Simulation summary

We ran GGA-PBE on lanthanum sulfide bromide in P2₁/c, No. 14 and found that its formation energy is -2.16 eV/atom. We ran r²SCAN on K₃TaSe₄ in I4̄3m, No. 217 and found that its formation energy is -1.32 eV/atom. When sodium hexafluorozirconate in P4₂/mnm, No. 136 is calculated with GGA-PBE, the formation energy is -3.37 eV/atom. We ran GGA-PBE on Y2Cu6Be11 in R-3m and found that its formation energy is -0.16 eV/atom. We ran r²SCAN+rVV10 on K₄CuO₄ in I4/m, No. 87 and found that its formation energy is -1.17 eV/atom. When LiTmS₂ in R3̄m, No. 166 is calculated with HSE, the formation energy is -2.05 eV/atom. We ran r²SCAN+rVV10 on ordered Mg₀.₅Cd₀.₅Se in Pmc2₁, No. 26 and found that its formation energy is -1.09 eV/atom. When CuAuI₂ in C2/m, No. 12 is calculated with r²SCAN+rVV10, the formation energy is -0.10 eV/atom. We ran r²SCAN on CuBC4N4 in P-43m and found that its formation energy is 0.21 eV/atom. We ran r²SCAN on NiMn4Fe3O8 in R-3m and found that its formation energy is -1.52 eV/atom. When NaFeCuAs₂ in I4̄m2, No. 119 is calculated with r²SCAN, the formation energy is -0.26 eV/atom. We ran r²SCAN on FeTiF₆ in R3̄, No. 148 and found that its formation energy is -3.21 eV/atom. We ran HSE on Li₂MnO₂ in P3̄m1, No. 164 and found that its formation energy is -1.89 eV/atom. We ran r²SCAN on Cs2CdSn in Cmcm and found that its formation energy is -0.30 eV/atom. We ran r²SCAN on LiTlPdF₆ in R3̄, No. 148 and found that its formation energy is -2.02 eV/atom. We ran r²SCAN on CaCu₄Sn in F4̄3m, No. 216 and found that its formation energy is -0.20 eV/atom. We ran r²SCAN+rVV10 on RhSb2 in P21/c (no spin) and found that its formation energy is -0.51 eV/atom. We ran r²SCAN+rVV10 on Cs2WCl4F2 in I4/mmm and found that its formation energy is -2.11 eV/atom. We ran r²SCAN on CsZn4SbAs2 in P4/mmm and found that its formation energy is -0.34 eV/atom. When NaCuZrSe3 in Pnma is calculated with r²SCAN, the formation energy is -1.25 eV/atom. When ThNF in Pnma is calculated with HSE, the formation energy is -2.94 eV/atom. We ran GGA-PBE on Ta₂WMoC₃ in P3m1, No. 156 and found that its formation energy is -0.32 eV/atom. When Ir3PSe4 in Cc is calculated with HSE06+D3, the formation energy is -0.54 eV/atom. We ran HSEsol on NaMg₂AlTe₄ in Pmn2₁, No. 31 and found that its formation energy is -0.89 eV/atom. When NaFeO₃ in Pnma, No. 62 is calculated with GGA-PBE, the formation energy is -1.17 eV/atom. We ran GGA-PBEsol on Pd₃Sb in Cmcm, No. 63 and found that its formation energy is -0.42 eV/atom. When lithium magnesium orthosilicate in I4̄2m, No. 121 is calculated with r²SCAN, the formation energy is -2.79 eV/atom. When (SO₂)(SCl₃)(SO₃Cl) in P1, No. 1 is calculated with rev-vdW-DF2, the formation energy is -0.78 eV/atom. When Ge₃As₂Te₃ in Cm, No. 8 is calculated with r²SCAN+rVV10, the formation energy is 0.02 eV/atom. We ran r²SCAN+U on CoFe₂RuO₆ in R3, No. 146 and found that its formation energy is -1.45 eV/atom. When ordered ZnTe₀.₈S₀.₂ in I4̄m2, No. 119 is calculated with r²SCAN+rVV10, the formation energy is -0.59 eV/atom. We ran PBE0 on Ca₄Zr₃Nb₂F₃₀ in C2/m, No. 12 and found that its formation energy is -3.81 eV/atom.